DFT results

With r2SCAN+rVV10, we obtain for the band of the rock of CH3 bonded to C (mixed with the N-C stretch of CH2 bonded to C and N; C-C stretch of CH3 bonded to C; the 2nd highest in wavenumber of 3 such; one mode per cell) at the reacting site before the step O-H* + O-Hf(NEtMe)3* → (O)2Hf(NEtMe)2* + HNEtMe (earlier: Hf(NEtMe)4 binds at O-H and loses NEtMe as HNEtMe) on amorphous SiO2 with 4.1 OH per nm² (1.5 nm² cell) (remark: such values missed their lab check in r2SCAN+rVV10; one small patch, and a learned potential made the glass) a harmonic wavenumber of 899 cm-1 and a harmonic wavenumber with D in place of H of 733 cm-1.